First-principles data

- O$_{4}$SiTi [No. 109]: MACE-MPA-0+D3(BJ) (machine-learned potential) arithmetic mean of the Voigt and Reuss shear moduli 143.1 GPa, Young's modulus E in the Hill approximation 362.1 GPa, elastic modulus C$_{11}$ 493.5 GPa, elastic modulus C$_{12}$ 38.61 GPa, elastic modulus C$_{13}$ 181.9 GPa, elastic modulus C$_{33}$ 582.2 GPa
- As2Sb2SeTe5 [Cm]: PET-OMAD-S (machine-learned potential) arithmetic mean of the Voigt and Reuss shear moduli 18.42 GPa, Young's modulus E in the Hill approximation 47.70 GPa
- Al$_{2}$O$_{6}$PbSn [No. 164], lattice fixed to that of PbAl$_{2}$GeO$_{6}$: PBE+D3(BJ) mean nearest-neighbour (NN) spacing 1.926 Å, Sn-site bond length averaged over the 6 nearest neighbours 2.086 Å
- KLiO$_{6}$Ta$_{2}$ [No. 146], under an applied pressure of 6 GPa: PBEsol cell volume per atom 11.6 Å3/atom